Simulation summary

We ran MS2 on V6FeAu (space group Pm-3) and found that its V/N is 13.1 Å3/atom.
We ran PBE on SnSi4Ge5 (space group I-4m2) (+3% biaxial strain in the (001) plane, other dimensions held) and found that its elastic strain energy is 18.61 meV/atom and its half-trace of the in-plane stress tensor (compression negative) is 4.082 GPa.
We ran PBE on AlNi2Sb (space group P4mm) ((100)-plane biaxial strain: +3%, cell clamped out of plane) and found that its mean distance to the closest neighbouring atom is 2.527 Å, its minimum distance from Al to its nearest neighbors is 2.454 Å and its first-shell Al bond distance (max.) is 3.079 Å.
We ran LDA (VWN) on WReS4 (space group P-6m2) (fixed TaWS4 cell) and found that its net magnetic moment μ is 0.05 μB/atom.